Calculations on the reaction [SnF3(OH)(H2O)2](aq) ⇌ [SnF3(OH)2(H2O)]⁻(aq) + H⁺(aq) with r2SCAN-D4/SMD//B3LYP-D4 with no outer waters and a literature proton hydration energy (remark: the same calculation in ωB97M-V/SMD missed its lab check; the method's mean absolute error on like measurements is 4.0 log units) yield a pK_a at 25 °C of 0.5.
Calculations on the reaction [ZnCl2(H2O)2](aq) ⇌ [ZnCl2(OH)(H2O)]⁻(aq) + H⁺(aq) with LC-ωPBE-D3(BJ)/SMD//B3LYP-D4 with no outer waters and a literature proton hydration energy (remark: the same calculation in ωB97M-V/SMD missed its lab check; the method's mean absolute error on like measurements is 4.1 log units) yield a pK_a at 25 °C of 9.9.
Calculations on the aqueous equilibrium H2S2O3 ⇌ HS2O3⁻ + H⁺ (ligand, in any protonation state: thiosulfate) with ωB97M-V/C-PCM//B3LYP-D4 with no outer waters and a literature proton hydration energy (remark: the same calculation in ωB97M-V/SMD missed its lab check) yield a pK_a at 25 °C of -10.3.
Calculations on the dissociation of [Ru(HO2)2(H2O)4]⁺ into [Ru(HO2)2(OH)(H2O)3] and H⁺ in aqueous solution (ligand, in any protonation state: peroxide) with ωB97M-V/SMD//B3LYP-D4 with 12 explicit outer waters (remark: this method missed its lab check; the method's mean absolute error on like measurements is 1.6 log units) yield a pK_a at 25 °C of 6.7 and a ΔrG° at 25 °C of 38.3 kJ mol⁻¹.
With LC-ωPBE-D3(BJ)/SMD//B3LYP-D4 with no outer waters and a literature proton hydration energy, we obtain for the aqueous equilibrium [Ni(NH3)(H2O)5]²⁺ ⇌ [Ni(NH3)(OH)(H2O)4]⁺ + H⁺ (remark: the same calculation in ωB97M-V/SMD missed its lab check; the method's mean absolute error on like measurements is 4.1 log units) a pK_a at 25 °C of 13.7.
With ωB97M-V/C-PCM//B3LYP-D4 with no outer waters and a literature proton hydration energy, we obtain for the reaction [WO2(C3H3O4)(OH)(H2O)](aq) ⇌ [WO2(C3H2O4)(OH)(H2O)]⁻(aq) + H⁺(aq) (ligand, in any protonation state: malonate) (remark: the same calculation in ωB97M-V/SMD missed its lab check) a pK_a at 25 °C of -4.6.
With PBE0-D3(BJ)/SMD//B3LYP-D4 with no outer waters and a literature proton hydration energy, we obtain for the aqueous equilibrium [In(HO2)(H2O)5]²⁺ ⇌ [In(HO2)(OH)(H2O)4]⁺ + H⁺ (ligand, in any protonation state: peroxide) (remark: the same calculation in ωB97M-V/SMD missed its lab check; the method's mean absolute error on like measurements is 4.1 log units) a pK_a at 25 °C of 1.9.
With r2SCAN-D4/SMD//B3LYP-D4 with 12 explicit outer waters, we obtain for the equilibrium [Si(C3H2O4)(OH)3]⁻(aq) + H2O ⇌ [Si(C3H2O4)(OH)4]²⁻(aq) + H⁺(aq) (ligand, in any protonation state: malonate) (remark: the same calculation in ωB97M-V/SMD missed its lab check; the method's mean absolute error on like measurements is 2.6 log units; a species often fell apart among outer waters) a pK_a at 25 °C of 8.3.